[DD-r2SCANH with spin-orbit coupling] Zr2Y2O7 (P-1, No. 2): difference between the lowest direct and fundamental band gaps (E_dir − Eg) in DD-r2SCANH = 0.07 eV
[DD-r2SCANH with spin-orbit coupling] FrH (Fm-3m, No. 225): difference between the lowest direct and fundamental band gaps (E_dir − Eg) in DD-r2SCANH = 0.00 eV
[DD-r2SCANH with spin-orbit coupling] Sn2ZrO6 (Cmmm, No. 65): difference between the lowest direct and fundamental band gaps (E_dir − Eg) in DD-r2SCANH = 0.00 eV
[DD-r2SCANH with spin-orbit coupling] BeZnS2 (I-42d, No. 122): difference between the lowest direct and fundamental band gaps (E_dir − Eg) in DD-r2SCANH = 0.00 eV